[transition-state theory on r2SCAN+rVV10] native cobalt oxide, modelled as wurtzite CoO(0001) with 5.7 bridging OH/nm², reaction [C2H3O2]* + Ru(EtCp)2 → EtCp* + [C2H3O2]Ru(EtCp)* (Ru(EtCp)2 = bis(ethylcyclopentadienyl)ruthenium) at a full inhibitor layer of acetic acid (bound by AcOH + OH* → C2H3O2* + H2O; 5.7 per nm²), 1.40 nm² cell, gas at 10 Pa (remark: not checked against measurements; from a constrained structure, not a true saddle; with estimated vibrations): log10 of the prefactor of the reaction from the adsorbed state in s⁻¹ (250 °C) = 13.2, log10 of the rate constant of the reaction from the adsorbed state in s⁻¹ (250 °C) = -29.0
[r2SCAN+rVV10] pristine Ru(0001), reaction benzotriazole → C6H4N3* + H* (by C-H scission), 1.01 nm² cell (remark: this method missed its lab check on barriers): activation barrier (from the adsorbed state) = 0.91 eV, transition-state energy (relative to the separated reactants) = -2.23 eV
[PBEsol at r2SCAN's lattice] zinc-blende Si0.5Ge0.5, silicon interstitial (Si_i), an ordered alloy, charge 0, C1 symmetry, local vibrational mode: the 3rd highest of 4, in a phonon gap (remark: its lab check passed, but had no case like this): harmonic wavenumber (64-site cell, one k-point) = 300 cm-1
[HSE] sinoite (disilicon dinitride oxide), substitutional arsenic impurity at the oxygen site (As_O): distance from the As atom to its nearest neighbour, N (charge +3) = 2.09 Å, displacement of the As atom from the lattice site (charge +3) = 2.06 Å, distance from the As atom to its nearest neighbour, N (charge +2) = 2.19 Å, displacement of the As atom from the lattice site (charge +2) = 1.31 Å, distance from the As atom to its nearest neighbour, Si (charge +1) = 2.22 Å, displacement of the As atom from the lattice site (charge +1) = 1.11 Å
[HSE06 ΔSCF on r2SCAN+rVV10 geometries] amorphous SiO2 bearing 4.1 OH groups per square nanometer, F atom (in F3W; bonded to W; accepting an H bond from O; one of 3 alike) of the adsorbed product of the step O-H* + (O)2WF4* → (O)3WF3* + HF (earlier: WF6 binds at O-H and loses F as HF, then the grafted group loses F as HF to another O-H), coverage 0.69 per nm² (remark: its lab check passed, but had no case like this; one small patch, and a learned potential made the glass; the surface is metastable, as it has a lower form; the product may have lower forms): core-level F 1s binding energy (from the vacuum level of the adsorbate-free surface, calibrated to one measured line) = 691.64 eV
[rev-vdW-DF2] HCO adsorbed on the Al-terminated Al3Ta(110) surface: net Bader charge on the adsorbate = -1.88 e, work function change on adsorption (one adsorbate per 1.4 nm²) = -0.01 eV, highest harmonic wavenumber of the adsorbate = 2972 cm-1
[RPBE//rev-vdW-DF2] IrI* on Si-terminated IrSi(011) (setting with b < a < c) (remark: the same calculation in rev-vdW-DF2 missed its lab check): formation energy (against Ir(s), HI(g) and H2(g)) = -0.44 eV
[r²SCAN] Mg3Ru2 (P4132), r2SCAN structure: ballistic conductance per area (across the (001) plane) = 0.221 ×10¹⁵ S/m², ballistic conductance per area (across the (110) plane) = 0.231 ×10¹⁵ S/m², ballistic conductance per area (across the (111) plane) = 0.245 ×10¹⁵ S/m²
[r2SCAN+rVV10] silicon oxycarbide (amorphous, 9 at% C, 0 at% H, model formula Si42C10O64), reaction Si-O + NH3 → Si-NH2 + H-O of one molecule with one Si-O bond, at one 1.61 Å bond picked as typical, with the attacked Si bonded to 4 O, and the leaving O to 2 Si at an angle of 129° to the bond, at the transition state (remark: the glass is a bond-switching model; the attacked bond doesn't fully break): imaginary wavenumber with the rest of the glass held still = 258 cm-1, distance from the attacked Si to the leaving O = 2.09 Å, distance from the attacked Si to the molecule's N = 1.80 Å, distance from the molecule's N to the transferred H = 1.46 Å, distance from the leaving O to the transferred H = 1.08 Å
[ωB97M-V//PBE0-D3(BJ)] the gas-phase reaction AlH(CH3)F → AlF + CH4 (remark: this method missed its lab check on main-group barriers; spin-contaminated): activation enthalpy at 298 K (one step) = 357.5 kJ/mol
[PBEsol ΔSCF on r2SCAN+rVV10 geometries] amorphous Al2O3 with 7.2 OH per nm², surface O atom (bonded to H and Al, and to Hf of the adsorbate; donating an H bond to Cl; 0.6 Å below the adsorbate-free surface's top heavy atom) beside intact adsorbed HfCp2Cl2, coverage 0.90 per nm² (remark: its lab check passed, but had no case like this; one small patch, and a learned potential made the glass; the surface is metastable, as it has a lower form): core-level O 1s binding energy (from the vacuum level of the adsorbate-free surface, calibrated to one measured line) = 536.73 eV, core-level O 1s binding-energy shift (relative to the substrate's own line) = 0.69 eV
[HSE] N on O's site in amorphous In-Ga oxide (In:Ga = 1:5), at an O site originally bonded to Ga at 1.84 Å, Ga at 1.90 Å, Ga at 1.98 Å (remark: a learned potential made the glass; not checked against measurements, and a related check on crystals missed; a single hole may be bound too weakly; one site in one model; includes a lasting rearrangement of the glass): effective correlation energy U = -0.32 eV
[r2SCAN+rVV10] Mg-Ta co-doped wurtzite AlN with 25% Mg and 12.5% Ta on the cation sites, (0001) film at +3% biaxial strain, one quasi-random Al30Mg12Ta6N48 cell, uniform polarization reversal through the layered hexagonal structure (remark: this method missed its lab check; real films switch at far lower fields): intrinsic coercive field from the path's steepest slope (forward) = 6.6 MV/cm, intrinsic coercive field from the path's steepest slope (backward) = 5.5 MV/cm
[GGA-PBEsol] Ag2Ba (P6/mmm, #191), r2SCAN structure: product ρλ of resistivity and mean free path (constant mean free path, along a) = 19.2 ×10⁻¹⁶ Ω m², product ρλ of resistivity and mean free path (constant mean free path, along c) = 32.2 ×10⁻¹⁶ Ω m², product ρλ of resistivity and mean free path (constant mean free path, from the conductivity's mean over directions) = 22.2 ×10⁻¹⁶ Ω m²
[LC-ωPBE-D3(BJ)/SMD//B3LYP-D4] aqueous cleavage of the Si-H bond of SiH(SiH3)2-H (a cluster model of silicon) by F⁻ with NH4⁺, 3 further explicit waters, etchant at 1 mol/L, its parts already together, associative path (remark: this method missed its lab check): Gibbs energy barrier at 25 °C (largest rise from the reactants or any minimum reached first) = 106.0 kJ/mol, log10 of the Eyring rate per bond in s⁻¹ (25 °C, 1 mol/L of preassociated etchant) = -5.8
[r2SCAN+rVV10] free-standing (011) slab of polar orthorhombic (Pca21) HfO2 with 8 cation layers, polar axis c, 1×2 cell, with 1 × (OH⁻ added on the positive face and H⁺ added on the negative face) per 74 Å² cell (remark: not checked against measurements): effective coordination number in cation layer 7 (counted from the polarization's positive face) = 6.6, effective coordination number in cation layer 8 (counted from the polarization's positive face) = 5.3
[HSE] ordered In0.75Al0.25As (P-43m, #215), substitutional zirconium impurity at the aluminum site (Zr_Al), an ordered alloy: distance from the Zr atom to its nearest neighbour, As (charge +1) = 2.61 Å, displacement of the Zr atom from the lattice site (charge +1) = 0.02 Å
[ωB97X-D3(BJ)] gas-phase ligand exchange Ir(acac)(CO)2 + Al(C2H5)3 → Ir(C2H5)(CO)2 + Al(C2H5)2(acac), acac: acetylacetonate: activation entropy at 298 K and 1 bar (from separated reactants, singlet path) = -215.7 J/(mol K), zero-point contribution to the activation enthalpy (from separated reactants, singlet path) = 5.1 kJ/mol
[binary-encounter-Bethe (BEB) theory on Hartree-Fock orbitals with an ωB97M-V threshold] gaseous Mo(PhEt), name: (ethylbenzene)molybdenum (remark: not checked against measurements; Hartree-Fock's electronic state may differ from DFT's): electron-impact ionization rate coefficient (Maxwellian electrons, kT = 2 eV) = 4.7e-15 m³/s, electron-impact ionization rate coefficient (Maxwellian electrons, kT = 3 eV) = 1.9e-14 m³/s, electron-impact ionization rate coefficient (Maxwellian electrons, kT = 5 eV) = 7e-14 m³/s, electron-impact ionization rate coefficient (Maxwellian electrons, kT = 10 eV) = 2.5e-13 m³/s
[HSE06 on r2SCAN geometries] amorphous Nb2O5 with one added Al atom, charge +3, mean over cells (remark: not checked against measurements; a learned potential made the glass): barrier to migrate 10 Å from its lowest site = 2.09 eV
[PBEsol (partly with r2SCAN force constants) + T-matrix] ZB indium phosphide, substitutional gallium impurity at the indium site (Ga_In), neutral (remark: not checked against measurements): resonant phonon-scattering frequency = 2.8 THz
[r²SCAN] ruthenium aluminide (RuAl) (Pm-3m, #221), Ga_Al at the (112) APB, with a shift of 1/2[11-1], after sliding sideways from the ideal structure: Bader charge of Ga (on the site nearest the fault plane) = 0.12 e, distance from Ga to its nearest atom (on the site nearest the fault plane) = 2.504 Å, Bader charge of Ga (far from the fault) = 0.45 e, distance from Ga to its nearest atom (far from the fault) = 2.577 Å, relaxation volume (far from the fault) = 0.5 Å³
[r2SCAN+rVV10] Mn adatom on a free-standing 1H-WSe2 monolayer containing a single top-layer Se vacancy, where it lands from below: Bader charge of Mn = 0.70 e, Hirshfeld moment of Mn = 5.40 μB, net spin moment = 5 μB, shortest Mn-Se distance = 2.63 Å
[PBEsol ΔSCF on r2SCAN+rVV10 geometries] hydroxylated monoclinic ZrO2(-111) surface (4.5 bridging OH/nm²), C atom (in C4H13N2OZr; bonded to 3 H and N; one of 4 alike) of the adsorbed product of the step O-Zr(NMe2)3* + H2O → O-Zr(NMe2)2(OH)* + HNMe2 (earlier: Zr(NMe2)4 binds at O-H and loses NMe2 as HNMe2), coverage 0.75 per nm² (remark: its lab check passed, but had no case like this; the product may have lower forms): core-level C 1s binding energy (from the vacuum level of the adsorbate-free surface, calibrated to one measured line) = 290.03 eV
[PBEsol on HSE06 geometries] β-silicon nitride, titanium–vacancy defect pair (Ti_Si–Vac_N), charge -3, spin 1, on the N site with 3 Si at a mean 1.74 Å, about Cs symmetry, nucleus: Si with 4 N at 1.66 to 1.76 Å, 3.3 Å from the atom with the most spin (remark: the ground state is unsure; the isotropic part lacks core polarization): isotropic ²⁹Si hyperfine coupling a = -15.5 MHz, axial ²⁹Si hyperfine coupling b (A∥ = a + 2b) = -0.88 MHz
[ωB97X-D3(BJ)] gaseous AsH(OMe)⁻, singlet, anion of: hydrido(methoxo)arsenic: Hirshfeld charge on the As atom = -0.49 e, Hirshfeld charge on the lone H on the central As = -0.11 e, Hirshfeld charge on the methoxo ligand = -0.41 e
[r2SCAN ΔSCF on r2SCAN+rVV10 geometries] Si(111) with a full monolayer of H, one bound to each top Si atom, C atom (in C5H9O2; bonded to 2 C and O) of reacted acetylacetone (enol) (turned into C5H9O2 (with H from the slab, on Si)), coverage 0.87 per nm² (remark: other products may be lower): core-level C 1s binding energy (from the vacuum level of the adsorbate-free surface, calibrated to one measured line) = 290.78 eV
[PBE0-D3(BJ)//ωB97X-D3(BJ)] gas-phase dissociative ionization e⁻ + BH(OiPr) → B(OiPr) + H⁺ + 2 e⁻ (remark: not checked against measurements): thermochemical threshold energy at 0 K = 16.14 eV
[r²SCAN] W substituting for Sc at the Σ5 (210)[001] symmetric tilt grain boundary in L1_2-Al3Sc, most stable site, one solute atom per 1.12 nm²: shortest W-Al distance from the solute = 2.66 Å, Voronoi volume of the W solute = 16.3 Å³
[CCSD(T)//ωB97X-D3(BJ)] the gas-phase dissociative ionization e⁻ + TeO3 → TeO2⁺ + O + 2 e⁻ (remark: not checked against measurements; spin-contaminated): thermochemical threshold energy at 0 K = 12.82 eV
[rev-vdW-DF2] reaction Ta(CH3)3Cl2(g) + Si2Cl6(g) + 11/2 H2(g) → TaSi2(s) + 3 CH4(g) + 8 HCl(g) (remark: this method missed its lab check, putting depositions too far uphill): electronic reaction energy = 2.07 eV, reaction free energy with each gas at 1 bar (200 °C) = 0.13 eV, reaction free energy with each gas at 1 bar (300 °C) = -0.32 eV, reaction free energy with each gas at 1 bar (400 °C) = -0.76 eV
[r²SCAN] 4H-silicon carbide, vacancy-mediated nitrogen diffusion on the carbon sublattice, path: the lowest for long-range travel within one plane, charge -1 (remark: a rival form or path lies close; not checked against measurements): lowest principal value of the saddle's elastic dipole less the ground state's orientation average (positive if it expands the crystal) = -17.6 eV, middle principal value of the saddle's elastic dipole less the ground state's orientation average (positive if it expands the crystal) = 11.5 eV, highest principal value of the saddle's elastic dipole less the ground state's orientation average (positive if it expands the crystal) = 22.5 eV